With HSEsol, we obtain for Cl<sub>2</sub>MgS<sub>2</sub>Ti [P-3m1] a net magnetization of 0.00 μ_B/atom.

With r2SCAN+rVV10, we obtain for potassium hexachlorotantalate(V) [C2/m] a cell volume per atom of 28.8 Å³/atom.

Calculations on Rb2MnBr5 [P4/mmm] with r2SCAN+U yield a maximum on-site magnetic moment of 4.01 μB, a magnetization of 0.00 T and an energetic preference for ferromagnetism over the lowest-lying alternative ordering of -8 meV per magnetic atom.

Calculations on ClIY [P2<sub>1</sub>/m] with r2SCAN+rVV10 yield a maximum on-site magnetic moment of 0.35 μB, a magnetization of 0.00 T and an energetic preference for ferromagnetism over the lowest-lying alternative ordering of -1.8 meV per magnetic atom.